Calculations on PdLa6Ge2 (P-62m) with r2SCAN yield a resistivity times mean free path along worst axis of 35.7 ×10⁻¹⁶ Ω m² and a spin polarisation of current of 54 %.
Calculations on Pu2UTl2S6 (C2/m) with r2SCAN+rVV10 yield an effective density of valence states at 300 K of 8.9e+19 per cm³, a distance to the next valence band of its spin of 0.35 eV and a distance to the valence top of the other spin of 1.47 eV.